Task: estimate the r2SCAN+rVV10 result for a Cl atom (bonded to Ti of the surface) of reacted SiHCl3 (split into Cl2HSi (on Ti) and Cl (on Ti)) on bare (100) face of TiN (areal coverage of 0.86 per square nanometer) (remark: other products may be lower).
Answer: length of the Cl-Ti bond to the substrate 2.35 Å and vertical distance above the highest heavy atom of the adsorbate-free surface 2.4 Å

Task: estimate the r2SCAN+rVV10 result for a Cl atom (in Cl3Ti; bonded to Ti, and to Mo of the surface) of the adsorbed product of the step TiCl4 → TiCl3* + Cl* on Mo(110) surface with a 1/2 ML (2×1) oxygen overlayer in threefold sites (areal coverage of 0.89 per square nanometer) (remark: the product may have lower forms).
Answer: d_Cl-Ti 2.41 Å, length of the Cl-Mo bond to the substrate 2.52 Å and vertical distance above the highest heavy atom of the adsorbate-free surface 1.3 Å